| Formula | Functional | Remark | Nearest-neighbour Ru_ads–Al_surf distance [angstrom] | Nearest-neighbour C_ads–Al_surf distance [angstrom] | r_max(C–C), adsorbate-internal bonds [angstrom] | Largest Ru-C bond length inside the adsorbate [angstrom] | d_C–O of the adsorbed species [angstrom] |
|---|---|---|---|---|---|---|---|
| Ru(CH3C(CH2)C(CH2)CH2)(CO)3 adsorbed on Al-terminated RuAl(100) | rev-vdW-DF2 | some starts fell apart, so it may be short-lived | 2.68 | 2.09 | 1.52 | 2.37 | 1.17 |